We ran ωB97X-D3(BJ) on gaseous InMe2(iPr-amd)⁻ (doublet, rearranged, anion of: (N,N'-diisopropylacetamidinato)dimethylindium) (remark: the ion is at best metastable) and found that its closest In-C distance is 2.216 angstrom and its closest In-N distance is 2.229 angstrom.